DFT results

A neutral O vacancy (VO) in Zr5Sc2O13 (space group R3) (O-rich) was studied in DFT-r2SCAN, where its formation enthalpy equals 5.45 eV.
A neutral Ag vacancy in Ag2HgSiSe2S2 (space group C2) (Ag-rich) was studied in DFT-r2SCAN, where its formation enthalpy equals 0.52 eV.
Within DFT-r2SCAN, a neutral Cu vacancy (VCu) in CuPS (space group Pnma) (Cu-rich) is found to have a formation enthalpy of 0.59 eV.
Within r²SCAN+U, a neutral Mo vacancy (VMo) in Mo4Gd4O11 (space group Pbam) (Mo-rich) is found to have a formation enthalpy of 1.83 eV.